Q: What does r2SCAN+rVV10 give for a shorted capacitor of tetragonal (P4mm) PbZr0.5Ti0.5O3 (001) between TiN(001) electrodes (17 cation planes thick, ending in PbO, ordered alloy, rock-salt TiN strained to fit the film, abrupt single-domain model) (remark: not checked against measurements; the electrode is strained by up to 5.5%; a band edge is near the Fermi level in r2SCAN+rVV10, so carriers may spill into the film)?
A: The polarisation along the film normal at mid-thickness as a proportion of its bulk value is 105 %.

Task: estimate the r2SCAN+rVV10 result for a shorted FeCAP made of (001)-oriented Pca21 Hf0.5Zr0.5O2 and (111)-oriented, tantalum-terminated TaN electrodes (8 cation planes thick, ordered alloy, rock-salt TaN strained to fit the film, abrupt single-domain model, polarization counted from cubic fluorite, with 1/2 O removed and 1/2 N added for each outermost cation at its top interface, polarized toward the top interface) (remark: not checked against measurements; an electrode reconstructed; a band edge is near the Fermi level in r2SCAN+rVV10, so carriers may spill into the film).
Answer: polarisation along the film normal at mid-thickness as a proportion of its bulk value 84 %

Q: What does r2SCAN+rVV10 give for a shorted capacitor of wurtzite Al0.67Sc0.33N (0001) on Pt(111) and under W-ended WN(0001) (8 cation planes thick, ordered alloy with zigzag chains of the rarer cation, fcc Pt and NiAs-type WN strained to fit the film, abrupt single-domain model, polarized toward the top interface) (remark: not checked against measurements)?
A: The polarisation along the film normal at mid-thickness as a proportion of its bulk value is 98 %.

Q: What does r2SCAN+rVV10 give for the TiN/Al0.67Sc0.33N/TiN stack in short circuit ((0001)-oriented wurtzite film, Ti-terminated (111) electrodes) (8 cation planes thick, ordered alloy with zigzag chains of the minority cation, rock-salt TiN strained to the film, abrupt single-domain model, Nb replacing the metal in the electrode's first plane at the top interface, P pointing toward the top interface) (remark: not checked against measurements; the electrode is strained by up to 5.6%)?
A: The polarisation along the film normal at mid-thickness as a proportion of its bulk value is 105 %.